Simulation summary

anatase titanium dioxide [I4_1/amd, no. 141], Ti-site Cu (CuTi), charge +2, spin 5/2, about Cs symmetry, nucleus: O with 1 Cu at 1.96 Å and 2 Ti at 2.10 to 2.32 Å, 1.96 Å from the atom with the most spin
functional: HSE06 hybrid DFT
remark: a lower, rearranged state exists
¹⁷O Fermi contact term: -20.3 MHz
anisotropic part b of the ¹⁷O hyperfine interaction (A∥ = a_iso + 2b): -24.4 MHz
¹⁷O nuclear quadrupole coupling e²Qq/h: -13.6 MHz
EFG asymmetry parameter η: 0.54
spin density integrated over the atom's Voronoi cell: 1.025 electrons
l = 0 projected spin population in the atom's PAW sphere: 0.020 electrons

amorphous Ga-Zn oxide (Ga:Zn = 5:1), metal with a share of the trapped electrons at interstitial H (charge -1; with two electrons trapped on metals)
functional: r²SCAN ΔSCF
remark: not checked against measurements; a learned potential made the glass; some sites may ionize in a larger cell; some sites include a lasting rearrangement of the glass; most sites are probably less stable than at charge +1
Ga 2p binding energy shift scatter (1σ, 12 sites where the selected atom is Ga): 0.32 eV

O at the (3 -4 0)/(2 -11 10) Σ75 asymmetric GB (52.2°) of fcc Cu, lowest-energy configuration from the search, coverage 2.09 nm⁻²
functional: RPBE
remark: not checked against measurements; the solute changed the boundary's structure
mean solute segregation energy relative to the most stable bulk Cu site (negative for binding): -1.09 eV

wurtzite AlN co-doped with Zn (16.7% of cation sites) and Si (16.7% of cation sites), (0001) film, εxx = εyy = 0%, single SQS cell (Al32Zn8Si8N48)
functional: r²SCAN+rVV10
cell volume divided by the number of cation sites: 20.77 Å3
lattice constant ratio (c/a): 1.613
average internal cell parameter u, in units of c: 0.3792
average biaxial film stress σf (compressive negative): 0.0 GPa

the reaction Ir(acac)3* → Ir(CH3C(O)CC(CH3)O)(acac)2* + H* on Ir(111) precovered with 3.7 NH per nm², 1.61 nm² cell, acac: acetylacetonate
functional: harmonic transition-state theory on RPBE//rev-vdW-DF2
remark: the layer rearranges into a higher form than its reference, and a lower one may exist; the search may have missed a lower arrangement of the layer; may be too fast, as any rise to the separated fragments isn't counted; the reactant is unbound in this method, so this means little
log10(k1/s⁻¹), forward step, T = 200 °C: -20.9
log10(k1/s⁻¹), forward step, T = 300 °C: -15.6
log10(k1/s⁻¹), forward step, T = 400 °C: -11.8

a-C:H with a hydrogen content of 36 at.% (simulation cell C96H54), one HCl molecule, limiting constriction of one cell, ring size 17 (all C), centered 1.51 Å from the closest atom of the pristine network, d_min(H–C) = 1.92 Å
functional: PBE0-D3(BJ) on r²SCAN+rVV10 geometries
remark: not checked against measurements; the glass is a bond-switching model; for the intact gas, which may also react with the glass
permeation barrier (highest point on the lowest-barrier path through the glass, relative to the free gas): 2.40 eV
diffusion activation energy ED (maximum along the most favourable pathway through the glass, measured from the most stable site): 2.69 eV

Li2RhAl [F-43m], (001) top surface, current in that plane and perpendicular to [110], single crystal with fully diffuse surfaces
functional: r²SCAN + a Boltzmann size-effect model
remark: not checked against measurements; its bulk resistivity comes from a calculation that missed its lab check
electrical resistivity at T = 295 K for a square cross-section interconnect line with 5 nm width: 25.0 μΩ·cm
electrical resistivity at T = 295 K for a square cross-section interconnect line with 10 nm width: 16.2 μΩ·cm
electrical resistivity at T = 295 K for a square cross-section interconnect line with 20 nm width: 11.6 μΩ·cm

gas-phase dissociative electron attachment e⁻ + Te(SiMe3)F → Te(SiMe3) + F⁻
functional: r²SCAN-D4//ωB97X-D3(BJ)
remark: not checked against measurements
0 K thermochemical threshold energy: 0.11 eV

wurtzite GaN with Mg on 12.5% of the cation sites and Zr on 12.5% of the cation sites, stress-free, one quasi-random Ga36Mg6Zr6N48 cell, single domain
functional: DFT-LDA
remark: not checked against measurements
stiffness coefficient C11: 301 GPa
stiffness coefficient C12: 139 GPa
stiffness coefficient C13: 116 GPa
stiffness coefficient C33: 262 GPa
stiffness coefficient C44: 79 GPa

gaseous MoMeCl5, name: pentachloro(methyl)molybdenum
functional: PBE0-D3(BJ)//ωB97X-D3(BJ)
remark: not checked against measurements
IP_vert: 9.69 eV
adiabatic ionisation energy to the rearranged cation: 6.75 eV
EA_vert: 3.90 eV
EA_adiab: 4.19 eV
anion vertical detachment energy: 4.31 eV

I transfer from adsorbed Al(N(CH3)2)3I to the Al-terminated Al3Ta(110) surface to leave adsorbed Al(N(CH3)2)3
functional: rev-vdW-DF2
remark: this method puts whole depositions too far uphill
reaction energy with each species adsorbed separately: -0.59 eV

molybdenum disilicide (MoSi2) [I4/mmm, no. 139], off-center S on the Mo site
functional: r2SCAN meta-GGA
ΔV_rel, 225-site supercell: 7.5 Å3
shortest defect–Si distance: 2.08 Å
distance of the S defect atom from the centre of its site: 0.85 Å
Bader charge of the S defect atom: -1.58 e

lone bismuth atom on a free-standing one-layer 1H-MoTe2 membrane with one missing Te atom in the top face, as adsorbed, incident from above, supercell with 62 atoms in the sheet
functional: HSE06+rVV10 on r²SCAN+rVV10 geometries
HOMO energy relative to the vacuum level on the atom's side: -5.26 eV
energy of the lowest unoccupied state referenced to the atom-side vacuum level: -4.72 eV

α-cristobalite SiO2(101) with a surface NH2 density of 4.9 nm⁻², reaction N-H* + ZrCl4 → N-ZrCl3* + HCl (first ligand exchange), simulation box cross-sectional area: 1.63 nm2
functional: HSE06-D3(BJ)//r²SCAN+rVV10
remark: not checked against measurements; the surface is metastable, as it has a lower form
reactant adsorption energy (negative if bound): -1.80 eV
E(separated products) − E(separated reactants): -0.41 eV
E(adsorbed products before desorption) − E(separated reactants): -0.73 eV
ΔE_des (gaseous product): 0.32 eV

zinc oxide (ZnO), complex formed by O-site N and an O vacancy (NO–VO), charge 0, spin 1/2, about Cs symmetry, nucleus: Zn with 1 N at 1.87 Å and 2 O at 1.96 Å, 3.39 Å from the atom with the most spin
functional: PBEsol on HSE06 geometries
remark: this charge is never the stable one
eQV_zz/h (⁶⁷Zn): 53.5 MHz
spin density integrated over the atom's Voronoi cell: 0.064 electrons

isolated neutral Pt–Pt diatomic system, collision: head-on, energy: CM frame, electronic state: lowest found
functional: scalar-relativistic MP2
remark: not checked against measurements; lacks spin-orbit coupling, which matters here
turning-point distance for a collision energy of 1 eV: 1.856 Å
turning-point distance for a collision energy of 3 eV: 1.799 Å
turning-point distance for a collision energy of 10 eV: 1.672 Å
turning-point distance for a collision energy of 30 eV: 1.492 Å
turning-point distance for a collision energy of 100 eV: 1.252 Å

gas-phase reaction InMe2Cl + HF → InMeFCl + CH4
functional: r²SCAN-D4//PBE0-D3(BJ)
remark: not checked against measurements
reaction enthalpy ΔHr at T = 298 K: -90.6 kJ/mol

HfZrO4 [Pc], Cu on Hf's site, net spin 3 μB at charge +2 and 4 μB at charge +1, in a metastable form at charge +1
functional: DD-r²SCAN
remark: the same atoms are lower as another defect; one charge is never the lowest (negative U)
ΔQ (+2/+1): 3.13 amu^½ Å
peak atomic displacement for the +2/+1 charge-state pair: 0.28 Å

CH3C(O)CHCCH* dissociation to CH2C(O)CHCCH* + H* on the IrAl(110) surface exposing both Al and Ir
functional: RPBE//rev-vdW-DF2
forward barrier Ea,fwd, referenced to the adsorbed reactant: 1.04 eV

wurtzite Al0.67Sc0.33N with Ca on 2.08% of the cation sites and O on 2.08% of the anion sites, stress-free, one quasi-random Al31Sc16CaN47O cell
functional: r²SCAN+rVV10
ε11^S (static, ⊥ c): 9.48
static dielectric constant along c at fixed strain: 13.32

non-crystalline InGaZnO4, O atom (bonded to 2 In and 1 Zn; 2.37 Å from the defect) at interstitial H (charge +1; as a hydroxyl; nearest metals Zn at 2.3 Å, Zn at 2.5 Å, In at 2.5 Å, In at 2.6 Å and In at 2.8 Å)
functional: r2SCAN meta-GGA
remark: such values missed their lab check; a learned potential made the glass
C_Q(¹⁷O): 3.07 MHz
EFG asymmetry parameter η: 0.60

the gas-phase reaction P(OEt)3 + NH3 → P(NH2)(OEt)2 + EtOH
functional: transition-state theory on PBE0-D3(BJ)
remark: not checked against measurements; the barrier from the reactants' complex may be much higher
log10 k_eff (s⁻¹) per molecule at 100 Pa co-reactant pressure and 200 °C: -20.1
log10 k_eff (s⁻¹) per molecule at 100 Pa co-reactant pressure and 300 °C: -16.3
log10 k_eff (s⁻¹) per molecule at 100 Pa co-reactant pressure and 400 °C: -13.5

amorphous In-Ga mixed oxide with a molar In-to-Ga ratio of 2:1, O atom (bonded to 1 In and 2 Ga; 2.81 Å from the defect) at interstitial H (charge -1; as H on metal; nearest metals In at 1.9 Å, Ga at 2.4 Å, In at 2.6 Å, Ga at 2.9 Å and In at 3.0 Å)
functional: r2SCAN meta-GGA
remark: not checked against measurements; a learned potential made the glass; usually not the lowest form at this charge; without the cell's charged background, about 0.2 eV higher per unit of positive charge; with the core hole its sign may differ
initial-state ΔBE(O 1s) vs. the O mean in the defect-free film: 0.03 eV
ΔEB(O 1s, initial state) with respect to the same site in the defect-free cell: 0.03 eV

glassy Al2SiO5, reaction Al-O + HF → Al-F + H-O of one molecule with one Al-O bond, single representative site, initially r(Al–O) = 1.75 Å, 4 O on the attacked Al, 3 Al on the leaving O, angles to the bond 93°/146°, final state (FS)
functional: r²SCAN+rVV10
remark: a learned potential made the glass; other bonds change too
separation between the Al under attack and the departing O: 3.08 Å
distance of the molecule's fluorine atom from the attacked aluminum atom: 1.74 Å
separation of the migrating hydrogen from the molecule-derived fluorine: 3.20 Å
r(leaving O···transferred H): 0.98 Å